Calculated properties

Calculations on ZrTi$_{3}$Ge$_{4}$Si$_{4}$ [C2] (-1% [001] uniaxial strain) with r²SCAN yield a volume per atom of 15.5 A^3/atom. With HSE06@PBE, we obtain for LuBi$_{2}$O$_{4}$Cl [P4/mmm] a calculated smallest direct gap of 2.867 eV. Calculations on ordered In$_{0.75}$Ga$_{0.25}$N [P3m1] (+1.6% [0001] uniaxial strain) with HSE yield a calculated smallest direct gap of 0.751 eV. Calculations on Sc$_{2}$Tl [P6$_{3}$/mmc] with AM05 yield a volume per atom of 22.7 A^3/atom. With r²SCAN, we obtain for Cu$_{2}$InAlO$_{4}$ [P$\bar{3}$m1] an a-axis length of 3.067 Å, a unit cell dimension c of 11.54 Å, a calculated density of 5.880 g/cm^3 and an average distance from each atom to its closest neighbor of 1.897 Å. Calculations on In3Al2As5 [Cm] with SevenNet-0 (machine-learned potential) yield a Debye characteristic temperature from elastic data of 237.9 K. Calculations on ordered Zr$_{0.5}$Ti$_{0.5}$O$_{2}$ [I4$_{1}$/amd] ((100) plane strained biaxially by +1.5%) with LDA yield an electron band mass of 1.24 m_0. With WC, we obtain for AuAgIn$_{8}$ [C222] (remark: doubtful: the k-mesh, or the interpolation on it, may be too coarse) an electronic density of states near the Fermi level (within about 0.2 eV) of 0.403 states/eV per atom. Calculations on ordered Cd$_{0.5}$Hg$_{0.5}$Se [Pmn2$_{1}$] with Stillinger-Weber (force field) yield a volume per atom of 27.9 A^3/atom. With GGA-PBEsol, we obtain for YSc$_{2}$InN$_{4}$ [I$\bar{4}$m2] (-1.6% [110] uniaxial strain) a directional harmonic mean hole mass ⟨1/m$_{h}$*⟩⁻¹ of 0.351 m_0, an energy relative to the unstrained structure of 3.280 meV/atom and a σ$_{uniaxial}$ (tensile > 0) of -5.198 GPa. With GGA-PBE, we obtain for a free-standing 2D crystal of LaYGeI$_{2}$ (+0.75% in-plane biaxial strain) an electron band mass of 0.27 m_0. Calculations on Sn$_{2}$CGe [Cm] with r²SCAN yield an electronic density of states near the Fermi level (within about 0.4 eV) of 0.080 states/eV per atom. With GGA-PBE, we obtain for Hf$_{2}$W$_{2}$C$_{3}$ [R$\bar{3}$m] (remark: without LO-TO splitting) a highest optical phonon frequency at Γ of 660 cm-1. With PET-OMat-S (machine-learned potential), we obtain for Sn2C3Si3 [Pm] a wavenumber of the lowest-lying optical phonon at the Brillouin zone centre (negative if imaginary) of 28.69 cm-1. Calculations on L10 TiAl with GGA-PBEsol (remark: without LO-TO splitting) yield a highest optical phonon frequency at Γ of 312 cm-1. With GGA-PBEsol, we obtain for Sb$_{3}$N$_{5}$ [Cmcm] (-1.2% [001] uniaxial strain) an energy relative to the unstrained structure of 1.708 meV/atom and a σ$_{uniaxial}$ (tensile > 0) of -3.259 GPa. With PET-OMAD-S (machine-learned potential), we obtain for MgPtAgGa [F-43m] an elastic stiffness constant C$_{11}$ of 107.4 GPa, an elastic stiffness constant C$_{12}$ of 125.4 GPa and an elastic stiffness constant C$_{44}$ of 47.02 GPa. With MACE-MPA-0 (machine-learned potential), we obtain for Mn$_{2}$CoCuGe$_{2}$ [P$\bar{6}$m2] a volume per atom of 13.2 A^3/atom. With GFN1-xTB (tight binding), we obtain for Mo3ReS8 [P-6m2] (remark: doubtful: it relaxed to a cell whose proportions differ from the given one's by over 8%) a volume per atom of 17.7 A^3/atom. Calculations on LiYFe [Pnma] with GGA-PBE yield a heat of formation of 0.27 eV/atom. With GGA-PBEsol, we obtain for ordered PdGe$_{0.5}$Si$_{0.5}$ [Pmc2$_{1}$] (+1.8% shear, axes [001] and [100]) an average distance from each atom to its closest neighbor of 2.452 Å, a distance from palladium to the closest atom in its first coordination shell of 2.420 Å and a d$_{max}$ from Pd to its first coordination shell of 2.923 Å. With GGA-PBE, we obtain for TiFe [Pm-3m] (at 4 GPa) a calculated band-gap energy of 0.00 eV. Experiment gives TiFe (CsCl type, Pm-3m) at ambient pressure a band gap of 0 eV (a metal, no gap). Calculations on In$_{3}$GaTe$_{2}$Se$_{2}$ [P3m1] ((0001) plane strained biaxially by +0.8%) with PBE+D3(BJ) yield an a-axis length of 4.152 Å, a unit cell dimension c of 16.62 Å, a calculated density of 5.534 g/cm^3, an average distance from each atom to its closest neighbor of 2.716 Å, a distance from indium to the closest atom in its first coordination shell of 2.640 Å and a d$_{max}$ from In to its first coordination shell of 2.823 Å. Calculations on RuCoNi$_{2}$Si$_{8}$ [P2/m] ((001) plane strained biaxially by -2.4%) with PET-OMat-S (machine-learned potential) yield an energy relative to the unstrained structure of 7.032 meV/atom and an avg. in-plane stress (+ = tension) of -3.269 GPa. Calculations on AgTa$_{3}$O$_{8}$ [Pmmn] with GGA-PBE (remark: doubtful) yield a directional harmonic mean hole mass ⟨1/m$_{h}$*⟩⁻¹ of 3.479 m_0. Calculations on CdSnO$_{3}$ [C2/m] with GGA-PBEsol yield a mean distance d$_{avg}$ of the 4 nearest atoms from the Cd site of 2.205 Å. Calculations on Mg$_{5}$Hg [P2/m] with GGA-PBE yield a volume per atom of 21.8 A^3/atom. Calculations on La2PbHfO6 [R-3] with r²SCANh yield a calculated band-gap energy of 3.52 eV. Calculations on ordered HfGe$_{0.5}$Sn$_{0.5}$ [P3m1] with GGA-PBE yield an electronic density of states near the Fermi level (within about 0.2 eV) of 0.835 states/eV per atom and a mean magnitude of the group velocity on the Fermi surface of 4.871 10⁵ m/s. Calculations on HfTi$_{2}$V$_{3}$N$_{6}$ [C2/m] (-1% [001] uniaxial strain) with GGA-PBEsol yield an electronic density of states near the Fermi level (within about 0.4 eV) of 0.550 states/eV per atom, an energy relative to the unstrained structure of 1.734 meV/atom and a σ$_{uniaxial}$ (tensile > 0) of -5.846 GPa. Calculations on ordered CdS$_{0.5}$Se$_{0.5}$ [P3m1] ((0001) plane strained biaxially by +1.5%) with HSE06@PBE yield a calculated band-gap energy of 1.63 eV. With PET-MAD-S 1.6+D3(BJ) (machine-learned potential), we obtain for hexagonal CsMgCl3 [P63/mmc] (+0.5% biaxial strain in the (0001) plane) a volume per atom of 27.9 A^3/atom.